First-principles data

r2SCAN meta-GGA gives CuInHfS3 (space group Cmcm, No. 63) a vibrational frequency with the highest IR intensity of 144 1/cm, an infrared intensity I_IR of the strongest IR-active phonon of 1147 km/mol, a total IR intensity of 3284 km/mol and a largest ω_LO among the polar modes of 323 1/cm.
r²SCAN with spin–orbit coupling predicts that AgMg2InSe4 (space group Cm, No. 8) (remark: The undoped crystal's own electrons and holes change the coefficient by 10 μV/K or more up to 10¹⁸ per cm³ at 600 K and up to 10¹⁹ at 900 K, and the second set's often at heavier doping and lower temperature too. Those values, of which some even have their sign reversed, hang on the gap, and on giving electrons and holes the same relaxation time. r2SCAN usually makes a gap too narrow. HSE06 gives these bands a gap of 1.15 eV) has a ratio of electrical conductivity to relaxation time at 600 K without doping of 0.016 ×10¹⁸ per Ω m s and a ratio of electrical conductivity to relaxation time at 900 K without doping of 0.19 ×10¹⁸ per Ω m s.